Relaxed structures from a DFT study of the reaction SiH2(NHtBu)2 → SiH2(NHtBu)* + NHtBu* (dissociative adsorption) on bare Si(100), with buckled dimers (p(2×2))

They can include metastable forms, forms that only their symmetry keeps from distorting, and reference structures, such as a clean host or a free molecule. Many lattices were held, and may come from another functional. Learned potentials proposed many of the starting structures, and made any amorphous part.

A slab (8 C, 38 H, 2 N and 57 Si atoms), relaxed in r2SCAN+rVV10 with the first 32 atoms held:
105
Lattice="10.8715 0 0 0 10.8715 0 0 0 30" pbc="T T F"
H 0.814 0.797 6.007
H 6.227 0.815 6
H 1.92 1.904 6.007
H 7.338 1.927 6
H 3.515 3.532 6.007
H 8.969 3.509 6
H 4.622 4.638 6.007
H 10.08 4.62 6
H 6.25 6.233 6.007
H 0.791 6.251 6
H 7.356 7.339 6.007
H 1.903 7.362 6
H 3.533 8.945 6
H 8.951 8.968 6.007
H 4.644 10.056 6
H 10.057 10.074 6.007
Si 0 0 6.928
Si 5.436 0 6.928
Si 2.718 2.718 6.928
Si 8.154 2.718 6.928
Si 0 5.436 6.928
Si 5.436 5.436 6.928
Si 2.718 8.154 6.928
Si 8.154 8.154 6.928
Si 4.077 1.359 8.287
Si 9.513 1.359 8.287
Si 1.359 4.077 8.287
Si 6.795 4.077 8.287
Si 4.077 6.795 8.287
Si 9.513 6.795 8.287
Si 1.359 9.513 8.287
Si 6.795 9.513 8.287
Si 8.143 0.011 9.643
Si 5.476 2.678 9.638
Si 10.835 2.759 9.644
Si 8.162 5.427 9.647
Si 2.702 5.452 9.64
Si 0.046 8.106 9.638
Si 5.396 8.189 9.645
Si 2.732 10.858 9.642
Si 1.358 1.385 10.906
Si 4.095 4.066 10.893
Si 6.769 6.805 10.921
Si 9.536 9.488 10.893
Si 6.81 1.345 11.091
Si 9.498 4.101 11.092
Si 1.376 6.778 11.102
Si 4.056 9.524 11.092
Si 0.008 0 12.207
Si 2.708 2.755 12.222
Si 5.397 5.452 12.238
Si 8.155 8.159 12.227
Si 5.432 0.001 12.488
Si 8.153 2.724 12.489
Si 0.001 5.432 12.509
Si 2.727 8.148 12.509
Si 9.665 1.358 13.726
Si 4.044 1.489 13.726
Si 1.405 3.964 13.748
Si 6.682 4.128 13.737
Si 1.214 9.512 13.744
Si 4.188 6.753 13.774
Si 9.519 6.952 13.756
Si 6.784 9.369 13.754
Si 1.975 0.714 14.454
Si 7.45 6.195 14.493
Si 8.843 10.181 14.462
Si 4.865 3.318 15.041
Si 3.144 4.996 14.96
Si 0.439 2.299 15.159
Si 5.847 7.728 15.196
Si 10.423 8.623 15.187
H 7.076 1.482 15.474
H 5.045 0.305 16.39
H 7.887 2.752 16.416
C 7.323 1.816 16.488
H 0.458 6.449 16.522
N 5.218 3.033 16.705
H 7.974 1.06 16.94
H 9.056 4.86 16.873
N 0.705 5.663 17.122
H 9.081 6.626 17.109
Si 2.393 5.324 17.167
C 6.061 1.99 17.32
H 4.457 3.294 17.324
C 5.304 0.659 17.394
C 9.202 5.659 17.61
H 2.597 4.035 17.886
H 3.255 6.317 17.878
H 5.909 10.755 17.874
H 4.377 0.774 17.963
H 10.656 3.386 18.17
C 10.598 5.551 18.227
H 8.425 5.581 18.375
C 6.434 2.461 18.724
H 6.986 3.403 18.673
H 10.701 7.652 18.762
C 10.735 4.192 18.906
H 7.055 1.716 19.228
C 10.799 6.676 19.247
H 5.536 2.619 19.331
H 0.821 4.094 19.424
H 9.942 4.069 19.649
H 0.926 6.616 19.691
H 10.062 6.615 20.055

A slab (8 C, 38 H, 2 N and 57 Si atoms), relaxed in r2SCAN+rVV10 with the first 32 atoms held:
105
Lattice="10.8715 0 0 0 10.8715 0 0 0 30" pbc="T T F"
H 0.814 0.797 6.007
H 6.227 0.815 6
H 1.92 1.904 6.007
H 7.338 1.927 6
H 3.515 3.532 6.007
H 8.969 3.509 6
H 4.622 4.638 6.007
H 10.08 4.62 6
H 6.25 6.233 6.007
H 0.791 6.251 6
H 7.356 7.339 6.007
H 1.903 7.362 6
H 3.533 8.945 6
H 8.951 8.968 6.007
H 4.644 10.056 6
H 10.057 10.074 6.007
Si 0 0 6.928
Si 5.436 0 6.928
Si 2.718 2.718 6.928
Si 8.154 2.718 6.928
Si 0 5.436 6.928
Si 5.436 5.436 6.928
Si 2.718 8.154 6.928
Si 8.154 8.154 6.928
Si 4.077 1.359 8.287
Si 9.513 1.359 8.287
Si 1.359 4.077 8.287
Si 6.795 4.077 8.287
Si 4.077 6.795 8.287
Si 9.513 6.795 8.287
Si 1.359 9.513 8.287
Si 6.795 9.513 8.287
Si 8.145 0.01 9.646
Si 5.476 2.677 9.636
Si 10.833 2.759 9.646
Si 8.165 5.426 9.645
Si 2.7 5.454 9.64
Si 0.044 8.108 9.638
Si 5.397 8.188 9.647
Si 2.73 10.86 9.642
Si 1.356 1.384 10.91
Si 4.095 4.065 10.886
Si 6.778 6.805 10.919
Si 9.539 9.488 10.9
Si 6.808 1.345 11.09
Si 9.494 4.101 11.095
Si 1.371 6.78 11.099
Si 4.053 9.525 11.089
Si 0.009 0 12.22
Si 2.708 2.757 12.219
Si 5.407 5.444 12.226
Si 8.157 8.158 12.237
Si 5.429 0 12.485
Si 8.144 2.724 12.493
Si 10.864 5.439 12.511
Si 2.717 8.155 12.504
Si 9.646 1.35 13.728
Si 4.04 1.487 13.721
Si 1.401 3.971 13.74
Si 6.669 4.118 13.748
Si 4.189 6.755 13.736
Si 9.517 6.952 13.777
Si 6.783 9.375 13.756
Si 1.201 9.499 13.766
Si 1.981 0.699 14.459
Si 7.44 6.188 14.488
Si 8.847 10.167 14.476
Si 3.156 5.009 14.927
Si 0.433 2.288 15.135
Si 4.845 3.31 15.05
Si 5.839 7.719 15.168
Si 10.418 8.609 15.228
H 7.084 1.521 15.593
H 5.055 0.296 16.454
H 7.817 2.83 16.545
C 7.279 1.879 16.612
N 5.128 3.035 16.724
H 7.933 1.148 17.099
Si 2.608 5.573 17.128
H 1.545 6.628 17.124
H 1.752 3.415 17.197
H 4.326 3.284 17.305
C 5.978 2.031 17.389
C 5.255 0.681 17.46
H 3.779 6.158 17.832
N 2.161 4.067 17.866
H 4.297 0.786 17.98
H 5.855 10.806 17.989
H 10.376 3.626 18.242
H 10.721 5.32 18.633
C 6.276 2.54 18.798
H 6.789 3.504 18.754
H 1.174 1.81 18.851
C 10.835 4.29 18.982
C 1.446 3.937 19.157
H 6.904 1.83 19.344
H 5.346 2.673 19.361
C 1.578 2.485 19.613
H 2.629 2.228 19.776
H 10.29 4.184 19.925
H 1.988 5.918 19.879
C 2.092 4.869 20.176
H 3.157 4.647 20.284
H 1.027 2.315 20.543
H 1.611 4.753 21.15

A slab (8 C, 38 H, 2 N and 57 Si atoms), relaxed in r2SCAN+rVV10 with the first 32 atoms held:
105
Lattice="10.8715 0 0 0 10.8715 0 0 0 30" pbc="T T F"
H 0.814 0.798 6.007
H 6.227 0.815 6
H 1.92 1.904 6.007
H 7.338 1.927 6
H 3.515 3.532 6.007
H 8.969 3.509 6
H 4.622 4.638 6.007
H 10.08 4.62 6
H 6.25 6.233 6.007
H 0.791 6.251 6
H 7.356 7.339 6.007
H 1.903 7.362 6
H 3.533 8.945 6
H 8.951 8.968 6.007
H 4.644 10.056 6
H 10.057 10.074 6.007
Si 0 0 6.928
Si 5.436 0 6.928
Si 2.718 2.718 6.928
Si 8.154 2.718 6.928
Si 0 5.436 6.928
Si 5.436 5.436 6.928
Si 2.718 8.154 6.928
Si 8.154 8.154 6.928
Si 4.077 1.359 8.287
Si 9.513 1.359 8.287
Si 1.359 4.077 8.287
Si 6.795 4.077 8.287
Si 4.077 6.795 8.287
Si 9.513 6.795 8.287
Si 1.359 9.513 8.287
Si 6.795 9.513 8.287
Si 8.141 0.026 9.641
Si 5.475 2.697 9.65
Si 10.824 2.751 9.646
Si 2.722 5.444 9.648
Si 8.172 5.397 9.641
Si 0.054 8.112 9.629
Si 5.394 8.19 9.634
Si 2.708 10.869 9.65
Si 1.306 1.369 10.937
Si 4.116 4.085 10.947
Si 6.778 6.791 10.873
Si 9.561 9.517 10.87
Si 6.818 1.373 11.096
Si 9.485 4.058 11.115
Si 1.379 6.767 11.081
Si 4.049 9.528 11.073
Si 8.215 8.115 12.1
Si 2.71 2.723 12.223
Si 10.827 0.003 12.294
Si 5.486 5.45 12.287
Si 5.424 0.017 12.445
Si 10.866 5.427 12.472
Si 2.694 8.173 12.486
Si 8.146 2.699 12.583
Si 6.913 9.401 13.515
Si 4.042 1.474 13.732
Si 1.333 3.926 13.741
Si 9.481 6.931 13.651
Si 6.701 4.147 13.839
Si 4.159 6.799 13.76
Si 1.181 9.475 13.778
Si 9.587 1.259 13.876
Si 1.988 0.657 14.489
Si 3.381 4.728 14.502
Si 6.062 7.659 14.844
Si 8.678 10.12 14.884
Si 7.786 5.953 14.966
Si 4.945 3.166 15.12
Si 0.448 2.258 15.181
Si 10.432 8.483 15.184
H 7.911 1.773 16.339
H 5.205 10.365 16.308
N 8.577 5.836 16.497
H 9.517 6.226 16.466
Si 6.068 9.189 16.587
N 7.798 9.888 16.69
H 10.046 0.54 16.958
H 6.359 1.292 17.049
H 8.383 9.096 16.995
C 7.427 1.403 17.249
H 6.647 4.092 17.211
H 9.224 3.553 17.648
H 6.08 5.729 17.551
C 8.053 0.113 17.738
C 9.561 0.252 17.895
C 6.775 4.948 17.878
C 8.207 5.46 17.863
H 7.54 2.165 18.021
H 5.774 8.712 17.962
H 10.014 10.189 18.242
C 9.193 4.391 18.347
H 10.205 4.807 18.396
H 7.567 7.43 18.503
H 9.779 1.037 18.624
H 9.315 7.14 18.687
C 8.321 6.687 18.776
H 6.484 4.642 18.887
H 6.36 10.6 19.071
C 7.451 10.593 19.086
H 8.928 4.025 19.345
H 7.792 9.606 19.41
H 7.778 0.451 19.831
H 8.161 6.416 19.825
